First-principles data

crystal	symmetry	system	functional	DOS within ~0.2 eV of E<sub>F</sub> [states/eV per atom]
(10-10) Sn<sub>2</sub>Cu<sub>3</sub>Ni<sub>6</sub>Sb surface	P-3m1	3.6 Å thick	r2SCAN+rVV10	0.622